Computed values

When the cesium lanthanum aluminum germanide CsLaAl$_2$Ge$_2$ in Pmm2 is calculated with SevenNet-0 (machine-learned potential), the enthalpy of formation is -0.28 eV atom⁻¹.
We ran DFT (PBEsol) on Al6Se7 in P21/m and found that its enthalpy of formation is -0.65 eV atom⁻¹.
We ran MACE-MPA-0 (machine-learned potential) on the zirconium nickel silicide Zr$_3$NiSi$_4$ in Pm and found that its enthalpy of formation is -0.66 eV atom⁻¹.
When the zirconium titanium silicide ZrTiSi$_2$ in Pmmn is calculated with DFT (PBEsol), the enthalpy of formation is -0.64 eV atom⁻¹.
When In$_3$PAsSb in Imm2 is calculated with DFT (PBEsol), the enthalpy of formation is -0.13 eV atom⁻¹.
When In$_2$ZnSe$_2$Te$_2$ in C2 is calculated with r2SCAN meta-GGA (remark: doubtful: it includes the strain energy of another functional's geometry), the enthalpy of formation is -0.61 eV atom⁻¹.
When intermetallic CaLu$_2$ZrCu$_4$ in R-3m is calculated with MACE-MPA-0 (machine-learned potential), the enthalpy of formation is -0.16 eV atom⁻¹.
We ran DFT (PBEsol) on TaHfCN in P3m1 and found that its enthalpy of formation is -0.85 eV atom⁻¹.
We ran AM05 on α′-FeCo and found that its enthalpy of formation is -0.02 eV atom⁻¹.
We ran DFT (PBEsol) on the manganese iron nickel boride MnFe$_2$NiB$_2$ in Cmm2 and found that its enthalpy of formation is -0.36 eV atom⁻¹.
When BST 50/50 in Amm2 is calculated with MACE-MPA-0 (machine-learned potential), the enthalpy of formation is -3.05 eV atom⁻¹.
We ran r2SCAN meta-GGA on the lithium bismuth hafnium oxide LiBiHf$_2$O$_6$ in R3 (remark: doubtful: it includes the strain energy of another functional's geometry) and found that its enthalpy of formation is -2.96 eV atom⁻¹.
When the tantalum hafnium silicide TaHfSi$_2$ in Pmmn is calculated with DFT (PBE) (remark: doubtful: it includes the strain energy of another functional's geometry), the enthalpy of formation is -0.35 eV atom⁻¹.
We ran PBE+D3(BJ) on BiSbTe$_3$ in Cm and found that its enthalpy of formation is -0.18 eV atom⁻¹.
We ran r2SCAN meta-GGA on Hg$_3$Cd$_3$S$_5$Se in P3m1 and found that its enthalpy of formation is -0.50 eV atom⁻¹.
When the gallium aluminum arsenide Ga$_5$AlAs$_6$ in P3m1 is calculated with DFT (PBEsol), the enthalpy of formation is -0.32 eV atom⁻¹.